Computed values

When substitutional Pd on the C site (Pd_{C}) in 4H-CSi in P6_3mc (4H, hex. C site, net charge +2, excl. free-carrier scattering, orientation avg.) is calculated with PBEsol (partly with r²SCAN force constants) + T-matrix and Boltzmann transport (remark: the same calculation in r2SCAN missed its lab check on dopants that give free carriers; the defect's scattering is probably a little low; from a small supercell, whose images affect the defect strongly), the lattice thermal conductivity κ_L (300 K, 1e17 defects/cm³) is 423 W/m·K, the phononic thermal conductivity at 300 K with 1 × 10¹⁸ defects per cubic centimeter is 406 W/m·K, the k_L (300 K, defect conc. 1e19 cm⁻³) is 330 W/m·K and the 300 K lattice thermal conductivity at a defect density of 1E20 cm-3 is 149 W/m·K.